Simulation summary

Tutton salt Rb$_2$Mn(SeO$_4$)$_2$·6H$_2$O by r2SCAN+U -> n(Se 4p) per atom summed over filled states 1.4, occupied Se 4p band centre relative to the VBM -6.44 eV, n(O 2p) per atom summed over filled states 5.0, occupied O 2p band centre relative to the VBM -4.14 eV
BaInSb (Pnma, orthorhombic) by r2SCAN+rVV10 -> n(Ba 5p) per atom summed over filled states 6.0, occupied Ba 5p band center relative to the Fermi level -14.14 eV, n(In 5s) per atom summed over filled states 1.2, occupied In 5s band center relative to the Fermi level -6.06 eV, n(In 5p) per atom summed over filled states 2.2, n(Sb 5s) per atom summed over filled states 1.7
Si$_6$O$_7$Cl$_{10}$ (P2$_1$/m, monoclinic) by r2SCAN+rVV10 -> n(Si 3p) per atom summed over filled states 1.0, occupied Si 3p band centre relative to the VBM -4.37 eV, n(O 2p) per atom summed over filled states 5.2, occupied O 2p band centre relative to the VBM -3.56 eV, n(Cl 3p) per atom summed over filled states 5.3, occupied Cl 3p band centre relative to the VBM -1.56 eV
La$_3$ONSe$_2$ (C2/m, monoclinic) by DFT-r2SCAN -> n(La 5d) per atom summed over filled states 1.6, occupied La 5d band centre relative to the VBM -2.18 eV, n(La 4f) per atom summed over filled states 0.2, occupied La 4f band centre relative to the VBM -1.15 eV, n(O 2p) per atom summed over filled states 4.7, occupied O 2p band centre relative to the VBM -2.58 eV
La$_2$TiRh$_3$P$_4$ (P-4m2, tetragonal) by DFT-r2SCAN -> n(La 5d) per atom summed over filled states 2.2, occupied La 5d band center relative to the Fermi level -3.10 eV, n(La 4f) per atom summed over filled states 0.2, occupied La 4f band center relative to the Fermi level -2.02 eV, n(Ti 3d) per atom summed over filled states 2.9, occupied Ti 3d band center relative to the Fermi level -2.04 eV
C$_4$H$_6$CdN$_8$S$_2$ (P2$_1$/c, monoclinic) by r2SCAN+rVV10 -> n(Cd 4d) per atom summed over filled states 10, occupied Cd 4d band centre relative to the VBM -7.43 eV, n(C 2p) per atom summed over filled states 2.7, occupied C 2p band centre relative to the VBM -6.06 eV, n(N 2p) per atom summed over filled states 3.1, occupied N 2p band centre relative to the VBM -5.16 eV
Cu$_5$In$_2$S$_7$ (C2, monoclinic) by DFT-r2SCAN -> n(Cu 3d) per atom summed over filled states 9.6, occupied Cu 3d band center relative to the Fermi level -2.29 eV, n(In 5s) per atom summed over filled states 1.0, occupied In 5s band center relative to the Fermi level -6.78 eV, n(In 5p) per atom summed over filled states 1.5, n(S 3p) per atom summed over filled states 4.8
CaPtBi (F-43m, cubic) by r2SCAN+rVV10 -> n(Pt 5d) per atom summed over filled states 9.3, occupied Pt 5d band center relative to the Fermi level -2.77 eV, n(Bi 6s) per atom summed over filled states 1.8, occupied Bi 6s band center relative to the Fermi level -10.98 eV, n(Bi 6p) per atom summed over filled states 3.8, occupied Bi 6p band center relative to the Fermi level -2.63 eV
LaNi$_2$Pt$_3$ (P6/mmm, hexagonal) by DFT-r2SCAN -> n(Pt 5d) per atom summed over filled states 8.9, occupied Pt 5d band center relative to the Fermi level -3.71 eV
MnPtIrO$_6$ (P-31c, trigonal) by r2SCAN+U -> n(O 2p) per atom summed over filled states 4.9, occupied O 2p band center relative to the Fermi level -4.28 eV
CaYPtGa (Amm2, orthorhombic) by DFT-r2SCAN -> n(Y 4d) per atom summed over filled states 2.0, occupied Y 4d band center relative to the Fermi level -2.27 eV, n(Pt 5d) per atom summed over filled states 9.1, occupied Pt 5d band center relative to the Fermi level -3.46 eV, n(Ga 4s) per atom summed over filled states 1.5, occupied Ga 4s band center relative to the Fermi level -6.29 eV
NbPd2Au (Pmmn) by DFT-r2SCAN -> n(Nb 4d) per atom summed over filled states 4.1, occupied Nb 4d band center relative to the Fermi level -2.91 eV, n(Pd 4d) per atom summed over filled states 9.2, occupied Pd 4d band center relative to the Fermi level -3.43 eV, n(Au 5d) per atom summed over filled states 9.5, occupied Au 5d band center relative to the Fermi level -5.38 eV